* amorphous HfO₂ film surface with an areal OH density of 6.7/nm², H2 adsorbed on a full inhibitor layer of acetylacetone (enol) (bound by Hacac + OH* → C5H7O2* + H2O; 3.3 per nm²), lateral cell area: 1.19 nm²: r2SCAN+rVV10 (remark: one patch of a glass that a learned potential made) closest approach of the molecule's H to any surface Hf atom 3.03 Å, total Bader charge of the adsorbed molecule -0.01 e